Simulation summary

1. BaCaTi₂O₆ [Pmc2₁], (010) surface: r²SCAN surface formation energy 1.04 J/m2
2. AuRuTe₄ [P2/m], (100) surface: r²SCAN+rVV10 surface formation energy 0.57 J/m2
3. Mn3FeCo4Sb2 [R-3m], (11-23) surface: r²SCAN surface formation energy 1.83 J/m2
4. LiMgSb [P6₃mc], (101̄0) surface, another cut: r²SCAN+rVV10 (remark: may be polar) surface formation energy 0.99 J/m2
5. Be₇C₂N₂ [P4̄m2], (101) surface: r²SCAN surface formation energy 1.34 J/m2
6. TlGaI₄ [P2₁/c], (111̄) surface: r²SCAN+rVV10 surface formation energy 0.15 J/m2
7. Zn₂GeTe₄ [I4̄], (100) surface: r²SCAN+rVV10 surface formation energy 0.47 J/m2
8. ordered MgTe₀.₈Se₀.₂ [R3m], (112̄0) surface: r²SCAN+rVV10 surface formation energy 0.63 J/m2
9. Cr5B3 [I4/mcm], (213) surface, no spin: r²SCAN surface formation energy 3.44 J/m2
10. Cs2Sr3Ti4O11F2 [Amm2], (100) surface: r²SCAN+rVV10 surface formation energy 0.18 J/m2
11. LaZr₃N₅ [Cmcm], (132) surface: r²SCAN surface formation energy 1.42 J/m2
12. PdAl₃F₁₂ [P1̄], (011) surface: r²SCAN surface formation energy 0.78 J/m2
13. ZnIn₂GeN₄ [I4̄2m], (110) surface: r²SCAN surface formation energy 1.66 J/m2
14. AuGa₃₁As₈P₂₄ [R3m], (112̄0) surface: r²SCAN surface formation energy 0.82 J/m2
15. HgZn₄BeTe₆ [C222], (510) surface: r²SCAN+rVV10 surface formation energy 0.47 J/m2
16. CdZnTe2 [P-4m2], (113) surface: r²SCAN+rVV10 surface formation energy 0.54 J/m2
17. Sc₇Zr₂N₆ [P3̄1m], (21̄1̄1) surface: r²SCAN+rVV10 surface formation energy 1.92 J/m2
18. silicon dioxide (SiO₂) [I4̄2d], (100) surface: r²SCAN+rVV10 surface formation energy 1.48 J/m2 [experiment: SiO2 (amorphous): mean surface energy 0.26 J/m² (siloxane (Si-O-Si) surface)]
19. Y₄O₃I₄ [Pmm2], (012) surface: r²SCAN+rVV10 (remark: may be polar) surface formation energy 0.54 J/m2
20. Zr₁₉C₁₆As₄ [C2/m], (001) surface: r²SCAN surface formation energy 1.92 J/m2
21. ScNi₃Cu₂ [R3m], (101̄4) surface, no spin: r²SCAN surface formation energy 2.06 J/m2
22. Ba3SiO5 [I4/mcm], (100) surface: r²SCAN surface formation energy 0.78 J/m2
23. LiGaSn [P6₃mc], (112̄0) surface: r²SCAN surface formation energy 0.65 J/m2
24. LiAlC [R3̄m], (0001) surface: r²SCAN+rVV10 surface formation energy 0.16 J/m2